Crystal  System  Theory  Remark  ZPVE correction to the reaction energy with the products desorbed and separated [eV]
bare (110) surface of GaP  etch step *PH2 + *PH → *P + PH3(g) (PH3 forming from PH2 and a neighbouring PH; once the site has reacted with 3 HCl), in-plane cell area of 1.25 nm²  r²SCAN+rVV10  the initial surface may have a lower form; the product's form varies between like surfaces  -0.09